transition-state theory on rev-vdW-DF2//r²SCAN+rVV10 (no better than guessing on published processes) predicts that the initial uptake of bis(cyclopentadienyl)ruthenium with no inhibitor on bare Ru(0001) versus amorphous Si2N2O with 1.7 NH2, 3.4 OH and 3.4 NH per nm² (precursor at 10 Pa) (remark: this method missed its lab check on sticking probabilities; first steps on ideal surfaces, not a film's selectivity; one patch of a glass that a learned potential made; the slab has a lower form; this approach missed its lab check on selectivity; uptake on Ru(0001) may be too high) has a log10 of the uptake rate on Ru(0001) over that on Si2N2O (250 °C) of 20.1 and a log10 of the uptake rate on Ru(0001) over that on Si2N2O (350 °C) of 16.8.